Task: estimate the hybrid DFT (HSE06) result for HfTaN (P4/nmm).
Answer: electronic density of states near the Fermi level (within about 0.2 eV) 0.388 states/eV per atom

Task: estimate the DFT (r2SCAN) result for the (11-20) surface of Hf4AuGeN2 (P-6m2) (8.0 Å film).
Answer: electronic density of states near the Fermi level (within about 0.2 eV) 0.486 states/eV per atom

Q: What does DFT-PBEsol give for a NiAl$_5$(11$\bar{2}$0) slab (P$\bar{3}$m1) (8.4 Å film)?
A: The electronic density of states near the Fermi level (within about 0.2 eV) is 0.421 states/eV per atom.

Task: estimate the DFT (r2SCAN) result for the (001) surface of Sc3SiSe2 (Immm) (11.5 Å film).
Answer: electronic density of states near the Fermi level (within about 0.2 eV) 0.419 states/eV per atom